At the ωB97X-D3(BJ) level, the transition state of the gas-phase ligand exchange Ir(hfac)(CO)2 + AlCl3 → IrCl(CO)2 + Al(hfac)Cl2 (singlet path, step 1 of 2; hfac: hexafluoroacetylacetonate) shows an interatomic distance R(Ir-O) for the bond cleaved during the reaction of 2.10 angstrom, an iridium-oxygen bond order from Mayer analysis for the bond that the reaction breaks of 0.46, an interatomic distance R(Al-Cl) for the bond cleaved during the reaction of 2.16 angstrom, an aluminum-chlorine bond order from Mayer analysis for the bond that the reaction breaks of 0.94, an Ir-Cl bond distance (bond that forms during the reaction) of 2.69 angstrom and a Mayer bond order of the new Ir–Cl bond made by the reaction of 0.26.
According to ωB97X-D3(BJ), the gas-phase protolysis Ir(acac)(CO)2 + (CH3)3CNH2 → Ir((CH3)3CNH)(CO)2 + Hacac (Hacac: acetylacetone (enol), acac: acetylacetonate) has a r(Ir–O) of the reacting bond in the first reactant of 2.04 angstrom, a Mayer bond order of the reacting Ir-O bond in the first reactant of 0.94, a Hirshfeld charge q_Ir in reactant 1 of 0.09 e, a reacting H-N bond distance in reactant 2 of 1.02 angstrom and a H-N Mayer BO (reacting bond, reactant 2) of 0.99.
At the ωB97X-D3(BJ) level, the reaction of Ir(OH)3F3 with H2O to form Ir(OH)4F2 and HF in the gas phase shows an interatomic distance R(Ir-O) of the newly created bond in the first product of 1.89 angstrom, a Mayer bond index for the Ir-O bond formed in the first product of 1.07, a Hirshfeld partial charge on the Ir atom of the first product of 0.74 e, a d(H–F) of the new bond in the second product of 0.93 angstrom and a Mayer bond order of the second product's new hydrogen–fluorine bond of 0.97.